First-principles data

We ran r2SCAN+rVV10 on a Cl atom (bonded to C of the surface) of reacted Cl2 (split into CH3Cl (with CH3 from the slab, with no bond to the surface) and Cl (on Si)) on low-cristobalite SiO₂(101) with surface Si–CH₃ species at an areal density of 4.9 nm⁻² (θ = 0.61 nm⁻²) (remark: other products may be lower) and found that its Cl–C bond length to the surface is 1.79 Å and its height relative to the topmost heavy atom of the surface before adsorption is 2.0 Å.